compound	functional	remark	result
a-SrTiO<sub>3</sub>	r2SCAN+rVV10	a learned potential made the glass	harmonic heat capacity (500 K) 0.611 J/(g K); harmonic heat capacity (600 K) 0.630 J/(g K)
amorphous Si90Li10 oxide	r2SCAN+rVV10	a learned potential made the glass	harmonic heat capacity (100 K) 0.272 J/(g K); harmonic heat capacity (150 K) 0.428 J/(g K); harmonic heat capacity (200 K) 0.560 J/(g K); harmonic heat capacity (250 K) 0.671 J/(g K); harmonic heat capacity (300 K) 0.764 J/(g K); harmonic heat capacity (400 K) 0.907 J/(g K)
a-SiBON (23.9 at.% Si, 15.3 at.% B, 41.4 at.% O and 19.5 at.% N)	r2SCAN+rVV10	a learned potential made the glass	harmonic heat capacity (500 K) 1.05 J/(g K); harmonic heat capacity (600 K) 1.13 J/(g K)
a-SbSe<sub>4</sub>	r2SCAN+rVV10	a learned potential made the glass	harmonic heat capacity (100 K) 0.215 J/(g K); harmonic heat capacity (150 K) 0.247 J/(g K); harmonic heat capacity (200 K) 0.262 J/(g K); harmonic heat capacity (250 K) 0.270 J/(g K); harmonic heat capacity (300 K) 0.274 J/(g K); harmonic heat capacity (400 K) 0.279 J/(g K)